At the PBE0-1/3 level, ordered Hf0.75Zr0.25O2 (space group P-4m2, #115) (-2.25% biaxial strain in the (100) plane, other dimensions held) shows a computed VBM–CBM gap of 7.55 eV.

At the TASK level, ordered Hf0.5Zr0.5O2 (space group I-4m2, #119) (+1.5% biaxial strain in the (001) plane, other dimensions held) shows a computed VBM–CBM gap of 5.20 eV.

According to DFT-HSE06, CsKF2 (space group R-3m) (on the lattice of RbKF2) has a computed VBM–CBM gap of 8.02 eV.

According to DFT-HSE06, PtW (space group Pmma, #51) has a computed VBM–CBM gap of 0.00 eV.

At the DFT-PBEsol level, CuIr (space group P4/nmm, #129) (on the lattice of AgCu) shows a computed VBM–CBM gap of 0.00 eV.

According to rSCAN, ordered Rb0.5K0.5F (space group R-3m, #166) has a computed VBM–CBM gap of 6.45 eV.

According to DFT-PBEsol, Pt3CoSi8 (space group Cmmm, #65) has a computed VBM–CBM gap of 0.00 eV.

According to SCAN0, ordered Mg0.25Cd0.75S0.75Se0.25 (space group P3m1, #156) (-1.2% biaxial strain in the (0001) plane) has a computed VBM–CBM gap of 2.85 eV.

When SnHgK2Se4 (tetragonal) is measured, the band gap is 2.01 eV. At the SG4 level, SnHgK2Se4 (space group I-42m, #121) shows a computed VBM–CBM gap of 1.52 eV.

According to LAK, B2 HfCo (space group Pm-3m, #221) (remark: not the ground state) has a computed VBM–CBM gap of 0.00 eV.

According to DFT-HSE06, Al3PtZr3Ge2 (space group P-62m, #189) has a computed VBM–CBM gap of 0.00 eV.

At the M05 level, Ca2Bi2O7 (space group C2/m) (on the lattice of Ca2V2O7) shows a computed VBM–CBM gap of 3.34 eV.

According to LAK, ordered Ge0.75Si0.25 (space group P-4m2, #115) has a computed VBM–CBM gap of 0.93 eV.

According to DFT-PBEsol, Au3CaB (space group P4mm, #99) has a computed VBM–CBM gap of 0.00 eV.

At the PBEsol+D3(BJ) level, Al2GaNP2 (space group Cm, #8) shows a computed VBM–CBM gap of 0.43 eV.

At the DFT-HSE06 level, KMgBiCl6 (space group P312) shows a computed VBM–CBM gap of 4.94 eV.

According to DFT (LDA), RuNb2N (space group P-6m2, #187) has a computed VBM–CBM gap of 0.00 eV.

At the M06-SX level, NiAs-type CuSn shows a computed VBM–CBM gap of 0.00 eV.

At the DFT (LDA) level, BiCuO2 (space group C2/m, #12) shows a computed VBM–CBM gap of 0.53 eV.

At the DFT-HSE06 level, ordered CuAl0.5Ga0.5S2 (space group I-4, #82) shows a computed VBM–CBM gap of 2.61 eV.

At the HSEsol level, BeZn4SeTe4 (space group Imm2) shows a computed VBM–CBM gap of 2.25 eV.

According to DFT-HSE06, Ag2O3 (space group Fdd2, #43) has a computed VBM–CBM gap of 1.95 eV.

At the DD-RSH-CAM level, TiSi3C4 (space group P3m1, #156) shows a computed VBM–CBM gap of 1.69 eV.

According to DSH, ordered Ba0.5Sr0.5Al2O4 (space group P-31m, #162) has a computed VBM–CBM gap of 8.21 eV.

According to DFT-PBEsol, Al2IrRu2Ti (space group Cmmm, #65) has a computed VBM–CBM gap of 0.00 eV.

At the HISS level, NbTiSi (space group P4/nmm, #129) shows a computed VBM–CBM gap of 0.00 eV.

As measured, Ti2MgO5 (Cmcm) has a band gap of 3.4 eV (pseudobrookite). According to GLLB-SC, Ti2MgO5 (space group Cmcm, #63) has a computed VBM–CBM gap of 4.94 eV.

According to DFT-HSE06, BaAcO2I (space group I4mm) has a computed VBM–CBM gap of 4.43 eV.

At the WC level, Pb3MgSeTe3 (space group R3m, #160) shows a computed VBM–CBM gap of 0.60 eV.

At the DFT-PBEsol level, GaY2Lu2N5 (space group R-3m, #166) (on the lattice of Lu2In2GaN5) (remark: doubtful: the gap is so narrow that the bands may be crossed or inverted) shows a computed VBM–CBM gap of 0.13 eV.

In experiments on unstrained SiC (3C), the band gap is 2.3 eV (indirect; same value listed for 0 K and room temperature). According to HLE17, SiC (space group Imm2, #44) (+0.75% biaxial strain in the (010) plane) has a computed VBM–CBM gap of 1.33 eV.

According to DFT-HSE06, GaPdSrBa (space group R3m, #160) (at 6 GPa) has a computed VBM–CBM gap of 0.00 eV.